Simulation summary

- Al4InP3Sb2 (space group Cm): r²SCAN ΔH_mix relative to In5P3Sb2 (Cm) and Al5P3Sb2 (Cm) 12.28 meV atom⁻¹
- Al3In2P3Sb2 (space group Cm): r²SCAN ΔH_mix relative to In5P3Sb2 (Cm) and Al5P3Sb2 (Cm) 18.08 meV atom⁻¹